1. Pt₄Au₄MgAg₇ [R3m]: PBEsol enthalpy of formation -0.12 eV atom⁻¹
2. Hf₃Ni₂SiGe₃ [Cm]: PET-OMat-S (machine-learned potential) V/N 16.0 A^3/atom
3. ordered Hf₀.₈Ti₀.₂Se₂ [P3̄m1], neutral vacancy on the Se sublattice (V_Se) (site 1 of 5), 45 atoms/cell: rVV10 N(E) within ~0.4 eV of E_F 0.350 states/eV per atom
4. BaAlSnH(112̄0) surface [P3m1], thickness t = 9.1 Å: LDA (remark: doubtful: it includes the strain energy of another functional's geometry) specific surface energy 0.89 J/m^2
5. Nb₁₀Ge₇(112̄0) surface [P3̄1m], thickness t = 7.8 Å: r2SCAN average distance from each atom to its closest neighbor 2.614 Å, slab thickness between the outermost nuclei 6.953 Å, minimum distance between any two atoms 2.540 Å
6. La3YO6 [P-6m2], neutral Y-on-La antisite (site 2 of 3), 30-atom cell: r²SCAN+D3(BJ) calculated maximum bandgap in the neighbourhood of the Fermi energy 1.991 eV, calculated HOMO-LUMO gap 1.991 eV
7. LiMoS₂ [P1̄], Cl-on-S substitution (Cl_S) (site 3 of 4), 1/24 substitution: r²SCAN+rVV10 calculated maximum bandgap in the neighbourhood of the Fermi energy 0.778 eV, calculated HOMO-LUMO gap 0.000 eV
8. Ca3Mg7Zn4 [C2/m], In substituting for Mg (3-fold site), 1 in 21: PBEsol N(E) within ~0.4 eV of E_F 0.549 states/eV per atom
9. Mg₄PtSi₂(112̄0) surface [R3̄m], thickness t = 11.0 Å: MVS N(E) within ~0.2 eV of E_F 0.398 states/eV per atom
10. Ti2WMoC3 [P1], Hf substituting for Ti (site 2 of 2), 1 in 8: PBEsol energy of substitution 0.29 eV
11. NaAuS2O8 [P21/c], neutral O vacancy (site 2 of 4), 48-atom cell: HSE06 (remark: doubtful) calculated maximum bandgap in the neighbourhood of the Fermi energy 3.179 eV
12. ordered Mg₀.₂₅Cd₀.₂₅Hg₀.₅Te [P4̄2m]: HSE06 calculated maximum bandgap in the neighbourhood of the Fermi energy 1.118 eV, calculated HOMO-LUMO gap 1.118 eV
13. TaMoN [P4/nmm], As-on-N substitution (As_N), 12.5% As-doped: r2SCAN a-axis lattice constant 3.136 Å, c-axis length 7.925 Å, average distance from the dopant site to its 6 nearest neighbors 2.433 Å, volume change per atom 5.303 %
14. MnPd₉Au₂ [P4/mmm]: WC (remark: doubtful) spin polarization near the Fermi level 2.61 %
15. CuBiO₃, film, in (001) orientation,, ~13 Å thick, indexed on the ordered crystal's axes: r2SCAN calculated electronic band gap 0.73 eV
16. BiIn₂SbTe₆ [Pm], two-dimensional (2D) nanosheet, 2 layers thick: r²SCAN+D3(BJ) average distance from each atom to its closest neighbor 2.968 Å, out-of-plane distance between the outermost atoms 17.43 Å, mean interlayer d-spacing 10.26 Å